Computed values

1. SiHCl adsorbed on Si-terminated C49-TiSi2(021) (axes a < c < b): optB88-vdW//rev-vdW-DF2 (remark: the same calculation in rev-vdW-DF2 missed its lab check) E_form (ref. SiH4(g), HCl(g), H2(g)) -1.45 eV
2. CH2CHCHCH2O/Ru(10-11): rev-vdW-DF2 (remark: this method missed its lab check) E_form (ref. CH4(g), H2O(g), H2(g)) 2.12 eV
3. Al(CH3CH(CH2)CH3)3Cl adsorbed on Al/Co-terminated CoAl(110): RPBE//rev-vdW-DF2 (remark: the same calculation in rev-vdW-DF2 missed its lab check) E_f (vs. Al(s), CH4(g), HCl(g), H2(g)) 9.41 eV
4. CH2CN adsorbed on δ-Ni2Si(100) (b < a < c setting) with Ni termination: RPBE//rev-vdW-DF2 (remark: the same calculation in rev-vdW-DF2 missed its lab check) E_form (ref. CH4(g), NH3(g), H2(g)) 3.36 eV
5. an O vacancy near the interface of amorphous ZrO2 on amorphous Al2O3, 4.2 Å into the amorphous Al2O3 from interface 2, at a site bonded to 3 Al, Fermi level at the VBM of amorphous ZrO2, against O2 molecules: DFT-HSE06 (remark: one site in one model; includes a wider rearrangement of the stack; a lower structure may be missing; not checked against measurements) formation energy (q = +2) -2.43 eV
6. self-trapped hole center in a-Ga2O3 (peroxide configuration, q = +2), localized within a few Å of a VBM O site, initial d(O–Ga) = 1.81, 1.90, 1.94 Å, E_F = E_CBM, vs. the pristine film: DFT-HSE06 (remark: a learned potential made the glass; not checked against measurements, and a related check on crystals missed; one site in one model; includes a lasting rearrangement of the glass) defect formation energy, q = +2 5.34 eV
7. c-[C(CH2CH3)CH2CH2CHCH] adsorbed on RuAl(100) with Al termination: RPBE//rev-vdW-DF2 (remark: the same calculation in rev-vdW-DF2 missed its lab check) E_f (vs. CH4(g), H2(g)) 7.20 eV
8. an O vacancy in amorphous InGaZnO4 (cooled at 3 K/ps), mean over 4 sites with 1 In + 1 Ga + 1 Zn around the O site, Fermi level at the conduction band minimum, against ½O2: DFT-HSE06 (remark: a learned potential made the glass; not checked against measurements) defect formation energy, q = +2 4.13 eV
9. SiCl2OH on Si-terminated tetragonal WSi2(112): RPBE//rev-vdW-DF2 (remark: the same calculation in rev-vdW-DF2 missed its lab check; some starts fell apart, so it may be short-lived) formation energy ΔE_f with respect to gaseous H2O, SiH4, HCl and H2 -2.35 eV
10. H_O in a-InGaO (In:Ga = 3:1), mean over 6 sites with 4 In around the site, Fermi level at the conduction band minimum, against ½O2 and ½H2: DFT-HSE06 (remark: a learned potential made the glass; not checked against measurements) defect formation energy, q = +1 2.69 eV
11. fluorine interstitial (F_i) in a-In-Ga-Zn-O with In:Ga:Zn = 3:1:2, site of a threefold-coordinated fluoride anion at charge -1, F bound to Zn at 2.02 and 2.07 Å and In at 2.31 Å, E_F at the bottom of the conduction band, ½F2 reference: HSE06 (relaxed in HSE06) (remark: a learned potential made the glass; not checked against measurements; one site in one model) defect formation energy, q = -1 -2.94 eV
12. AlI2/Cu(111): r²SCAN+rVV10//rev-vdW-DF2 (remark: the same calculation in rev-vdW-DF2 missed its lab check) E_form (ref. Al(s), HI(g), H2(g)) -3.71 eV